According to LAK on r2SCAN geometries, an In atom (neighbours O at 2.06, 2.09, 2.09 and 2.10 Å; nearest metal Ga at 3.18 Å; 2.3 Å from the defect) at an O vacancy (charge +1; the missing O was bonded to 4 In; nearest metals In at 2.0 Å, In at 2.3 Å, In at 2.6 Å, In at 3.4 Å and In at 3.9 Å) in amorphous In-Ga-O with In:Ga = 3:1 (remark: not checked against measurements; a learned potential made the glass; it may ionize in a larger cell; the isotropic part lacks core polarization; this form is never the stable one in HSE06) has a Fermi contact term for ¹¹⁵In of 496 MHz, a principal hyperfine parameter Aii of ¹¹⁵In (smallest in magnitude) of 475 MHz, a principal value of A(¹¹⁵In) with the second-largest magnitude of 477 MHz and a largest-magnitude principal value of the ¹¹⁵In hyperfine tensor of 538 MHz. According to PBE0-D3(BJ)//ωB97X-D3(BJ), the gas-phase ion-pair formation e⁻ + SiH(NHMe) → Si(NHMe)⁺ + H⁻ + e⁻ (remark: not checked against measurements) has a 0 K thermochemical threshold energy of 9.23 eV. According to r2SCAN+rVV10, H2S on bare beta-Ga2O3(010) (coverage 0.73 × 10¹⁴ cm⁻², molecular state) (remark: not checked against measurements; the surface is metastable, as it has a lower form; at best metastable, as a reacted form is lower in r2SCAN+rVV10) has an Ead (negative values indicate attraction to the surface) of -1.07 eV. At the B2GP-PLYP-D3(BJ)//ωB97X-D3(BJ) level, the gas-phase dissociative electron attachment e⁻ + GeMe3(acac) → GeMe2(acac) + CH3⁻ (acac: acetylacetonato) (remark: not checked against measurements) shows a 0 K thermochemical threshold energy of 2.51 eV.